Calculated properties

According to HSE06, Cs2NiP2S6 in P21/c has a high-frequency dielectric constant of 4.12, an index of refraction of 2.03, a birefringence of 0.310, a sub-bandgap reflectance of 0.115 and an electronic polarisability of 34.6 Å³ per formula unit.
According to HSE06 with spin–orbit coupling, p-type transport in monoclinic Bi4SeS5 in C2/m, #12 has a 600 K Seebeck coefficient when doped to 1e+18 carriers per cubic centimeter of -191 μV/K, a 600 K Seebeck coefficient when doped to 1e+19 carriers per cubic centimeter of 421 μV/K, a 600 K Seebeck coefficient when doped to 1e+20 carriers per cubic centimeter of 323 μV/K and a 600 K Seebeck coefficient when doped to 1e+21 carriers per cubic centimeter of 154 μV/K.
At the r²SCAN level, monoclinic SrSi7N10 in Pc, #7 (remark: signs depend on the cell's orientation) shows an ionic contribution to the Pockels coefficient r33 of 1.99 pm/V, an ionic contribution to the Pockels coefficient r13 of 1.33 pm/V, an ionic contribution to the Pockels coefficient r31 of 0.73 pm/V, an ionic contribution to the Pockels coefficient r11 of 0.83 pm/V, an ionic contribution to the Pockels coefficient r23 of 0.66 pm/V and an ionic contribution to the Pockels coefficient r21 of 0.51 pm/V.
At the r²SCAN level, cubic SrCaHfTiO6 in F-43m, #216 (remark: has imaginary modes) shows a high-frequency dielectric constant of 4.73, an index of refraction of 2.17, a birefringence of 0.000, a sub-bandgap reflectance of 0.137, an electronic polarisability of 16.8 Å³ per formula unit and a maximum polar LO phonon wavenumber of 798 cm-1.